Simulation summary

| Formula | Space group | Theory | Result |
|---|---|---|---|
| Cr2OsO6 | P4_2/mnm | DFT (r2SCAN) | volume per atom 10.1 Å3/atom |
| SrPd | Cmcm | DFT (r2SCAN) | volume per atom 27.1 Å3/atom |
| GdO(OH) | P2_12_12_1 | DFT (r2SCAN) | E_f -2.77 eV/atom |
| BaB4O7 | C2 | DFT (r2SCAN) | smallest direct gap of the r2SCAN band structure underlying the model 7.51 eV |
| RbNaPb2Se3 | P-1 | r2SCAN+rVV10 | volume per atom 31.7 Å3/atom |
| Ca3PCl3 perovskite | - | DFT (r2SCAN) | net spin moment 0.00 Bohr magnetons per atom |
| BiPdO2Br | I4mm | r2SCANh | calculated bandgap energy 1.35 eV |
| ScThS3 | Cmcm | r2SCAN+rVV10 | volume per atom 21.2 Å3/atom |
| Li2MnCrO4 | P-1 | r2SCAN+U | calculated direct gap Eg^dir 1.64 eV |
| NdZn2 | Imma | DFT (r2SCAN) | density 7.22 g/cm³; energy above the lowest-energy combination of other phases -45 meV/atom; D(EF) 0.82 per eV per atom |
| IBr2Cl5 | P1 | rVV10 | density 3.16 g/cm³ |
| NaCoCr2O8 | C2/m | DFT (r2SCAN) | E_f -1.76 eV/atom |
| NiMnS2 | Pna2_1 | r2SCAN+rVV10 | volume per atom 18.6 Å3/atom |
| Ag2MgI4 | Fd-3m | DFT (PBE) | calculated bandgap energy 1.68 eV |
| Ti2Mn3Ge3O | P6_3/mcm | DFT (r2SCAN) | net spin moment 1.17 Bohr magnetons per atom |
| Li2LuYTe4 | P-3m1 | r2SCAN+rVV10 | E_f -1.49 eV/atom |